DFT results

1. Tb16GaP15 [Im-3m, #229], (100) face: r²SCAN E_surf 0.83 J/m^2
2. BaAu4Zn6 [P-6m2, #187], (21-30) face: r²SCAN E_surf 0.82 J/m^2
3. Ti2CrRh [P4/mmm], (212) surface: r²SCAN E_surf 2.53 J/m^2
4. Sr8MnHf7N16 [C2/m], (11-1) surface: r²SCAN E_surf 1.09 J/m^2
5. barium hexatitanate [P-1, #2], (11-2) face: r²SCAN E_surf 0.79 J/m^2
6. Li2MgF4 [P4122, #91], (001) face: r²SCAN E_surf 0.66 J/m^2
7. Ta3Te2 [I4/mmm, #139], (001) face: LDA E_surf 0.15 J/m^2
8. Mg4Mn5Te3O18 [C2/c, #15], (100) face: r2SCAN+U E_surf 1.05 J/m^2